According to r2SCAN meta-GGA, Ni2Cu2PdSc (Imm2) has a cell volume per atom of 13 Å3/atom.
According to r2SCAN+rVV10, Zr3TiS5Se3 (P3m1) has a cell volume per atom of 23 Å3/atom.
According to r2SCAN+D3(BJ), NbWSSe3 (P3m1) (at 2 GPa) has a cell volume per atom of 20 Å3/atom.
According to PET-OMAD-S (machine-learned potential), Cu4TiTe4 (I-42m) (at 2 GPa) has a cell volume per atom of 22 Å3/atom.